[r²SCAN+rVV10//rev-vdW-DF2] reaction Al(dmap)I2* → Al(dmap)I* + I* on Al/Cu-terminated η2-CuAl(001) (axes b < c < a), dmap: 1-dimethylamino-2-propoxide (remark: this method puts whole depositions too far uphill): reaction energy (each species adsorbed separately) = -0.04 eV
[rev-vdW-DF2] reaction Ni(iPr-amd)* + H* → Ni* + HiPr-amd* on Al-terminated NiAl(100), HiPr-amd: N,N'-diisopropylacetamidine, iPr-amd: N,N'-diisopropylacetamidinate (remark: this method puts whole depositions too far uphill): reaction energy (each species adsorbed separately) = 0.18 eV
[rev-vdW-DF2] HCOOH* dissociation into CHOH* + O* on the Ir(111) surface at an acac coverage of 3.1 nm⁻², 1.61 nm² cell, acac: acetylacetonate (remark: not checked against measurements; the layer rearranges into a lower form than its reference; the layer has a lower arrangement that the search missed; the search may have missed a lower arrangement of the layer): reaction energy (each species adsorbed separately) = 1.19 eV
[r²SCAN+rVV10] (101) surface of α-cristobalite SiO2 with 4.9 Q³ silanols per nm², reaction Sn-O-H* + InMe3 → Sn-O-InMe2* + CH4 (next cycle's ligand exchange; following O-H* + SnCl4 → O-SnCl3* + HCl and then O-SnCl3* + H2O → O-SnCl2(OH)* + HCl and then O-SnCl2(OH)* + H2O → O-SnCl(OH)2* + HCl and then O-SnCl(OH)2* + H2O → O-Sn(OH)3* + HCl; the grafted Sn is bonded to one O and one OH of the surface), calculated in a cell of 1.63 square nanometers (remark: not checked against measurements; other bonds change too; the starting surface has a lower form): reaction energy (from the separated reactants to the separated products) = -1.79 eV, reaction energy (from the separated reactants to the adsorbed products, before desorption) = -1.93 eV, desorption energy of the gaseous product = 0.14 eV
[rev-vdW-DF2//r²SCAN+rVV10] otherwise H-covered Si(111), reaction F* + H* → HF(g) (recombinative desorption) at two neighbouring top atoms (Si-F and Si-H), 1.15 nm² cell (remark: not checked against measurements): reaction energy (to the separated products) = 3.27 eV
[optB88-vdW//rev-vdW-DF2] reaction MoH2Cp2* + H* → MoHCp2* + H2* on Mo/Si-terminated tetragonal MoSi2(110) (remark: this method puts whole depositions too far uphill): reaction energy (each species adsorbed separately) = 0.22 eV
[rev-vdW-DF2] Hf(CH3O)* dissociation to Hf* + CH3O* on the Si-terminated (210) surface of HfSi, axes ordered b < c < a (remark: this method puts whole depositions too far uphill): reaction energy (each species adsorbed separately) = 0.98 eV
[r²SCAN+rVV10//rev-vdW-DF2] reaction Si3H8* → SiH3SiH2* + SiH3* on Si-terminated CoSi2(111) precovered with 2.7 Me-amd per nm², 1.49 nm² cell, Me-amd: N,N'-dimethylacetamidinate (remark: not checked against measurements; the layer rearranges into a higher form than its reference, and a lower one may exist; the layer has a lower arrangement that the search missed): reaction energy (each species adsorbed separately) = -1.26 eV
[optB88-vdW//rev-vdW-DF2] the reaction NH3* → NH2* + H* on Ru(10-15) precovered with 2.4 Me-amd per nm², 1.69 nm² cell, Me-amd: N,N'-dimethylacetamidinate (remark: not checked against measurements): reaction energy (each species adsorbed separately) = -0.37 eV
[RPBE//rev-vdW-DF2] the reaction CHCHO* + O* → CHCO* + OH* on Rh(100) (remark: not checked against measurements): reaction energy (each species adsorbed separately) = -0.44 eV
[r²SCAN+rVV10] Ge(110) surface with all other surface sites capped by H, reaction GeH3SiH3(g) → GeH3* + SiH3* (dissociative adsorption) at two bonded surface atoms (bare Ge and bare Ge), cell cross-section 1.36 nm² parallel to the surface (remark: not checked against measurements; other bonds change too; the product isn't quite the equation's): reaction energy (from the separated reactants to the product) = -0.49 eV
[RPBE//r²SCAN+rVV10] GaN(11-20) clean surface, reaction Mg(C5H5)2(g) → MgC5H5* + C5H5* (dissociative adsorption; MgC5H5 goes to the Ga atom and C5H5 to the N atom) at two top atoms that face each other across a trough (bare Ga and bare N), cell cross-section 1.14 nm² parallel to the surface (remark: not checked against measurements; one fragment hasn't reached its own site): reaction energy (from the separated reactants to the product) = 1.33 eV